DFT results

DFT (PBEsol) run on gamma-Zn3P2O8 [P21/c], +3% shear strain between [001] and [010] finished: average distance from each atom to its closest neighbor = 1.648 Å, shortest P–neighbor distance in the first coordination shell = 1.543 Å, longest P bond length in the first coordination shell = 1.574 Å
DFT (PBE) run on monoclinic hafnium titanium chromium nitride Hf2TiCrN4 [P2/m], +1.5% equibiaxial strain in (100), other strain components zero finished: average distance from each atom to its closest neighbor = 2.196 Å, shortest N–neighbor distance in the first coordination shell = 2.177 Å, longest N bond length in the first coordination shell = 2.251 Å
DFT (PBEsol) run on cubic Li-Pt-Cd compound LiPtCd2 [Fm-3m], fixed LiPtIn2 cell finished: average distance from each atom to its closest neighbor = 2.817 Å, ⟨d⟩ from the Cd site to its 8 NNs = 2.817 Å
DFT (PBE) run on trigonal Pd-Cu-Sn compound Pd2CuSn [P3m1], fixed Ag2CuSn cell finished: average distance from each atom to its closest neighbor = 2.767 Å, ⟨d⟩ from the Pd site to its 12 NNs = 2.972 Å
DFT (PBEsol) run on orthorhombic barium strontium titanium oxide Ba2SrTi3O9 [Amm2], -1.5% equibiaxial strain in (001), other strain components zero finished: average distance from each atom to its closest neighbor = 2.069 Å, shortest O–neighbor distance in the first coordination shell = 1.884 Å, longest O bond length in the first coordination shell = 2.070 Å
DFT (PBE) run on CoNi3Si8 [Cmmm], +3% uniaxial strain along [001], other dimensions held finished: average distance from each atom to its closest neighbor = 2.339 Å, shortest Si–neighbor distance in the first coordination shell = 2.319 Å, longest Si bond length in the first coordination shell = 2.752 Å
DFT (PBE) run on rhombohedral copper antimony disulfide [R3m], fixed CuSbSe2 cell finished: average distance from each atom to its closest neighbor = 2.519 Å, mean radius of the first coordination shell around the sulfur site = 2.459 Å
DFT (PBEsol) run on HfSSe, sheet, +1% biaxial strain in its plane finished: average distance from each atom to its closest neighbor = 2.576 Å, thickness excluding van der Waals radii = 2.977 Å, shortest S–neighbor distance in the first coordination shell = 2.531 Å, longest S bond length in the first coordination shell = 2.531 Å
DFT (PBEsol) run on monoclinic nickel palladium silicide Ni3PdSi4 [Pm], under uniaxial strain of +2.4% in the [010] direction, other dimensions fixed finished: average distance from each atom to its closest neighbor = 2.311 Å, shortest Si–neighbor distance in the first coordination shell = 2.248 Å, longest Si bond length in the first coordination shell = 2.799 Å
PBE+D3(BJ) run on 1T-hafnium diselenide, -1.5% equibiaxial strain in (0001), other strain components zero finished: average distance from each atom to its closest neighbor = 2.654 Å, shortest Hf–neighbor distance in the first coordination shell = 2.654 Å, longest Hf bond length in the first coordination shell = 2.654 Å
r2SCAN+D3(BJ) run on rhombohedral WSSe [R3m], fixed ReSSe cell (remark: doubtful) finished: average distance from each atom to its closest neighbor = 2.442 Å, ⟨d⟩ from the W site to its 6 NNs = 2.461 Å
DFT (PBEsol) run on antiperovskite Ti3InN, under uniaxial strain of +2.25% in the [110] direction, other dimensions fixed finished: average distance from each atom to its closest neighbor = 2.257 Å, shortest N–neighbor distance in the first coordination shell = 2.075 Å, longest N bond length in the first coordination shell = 2.099 Å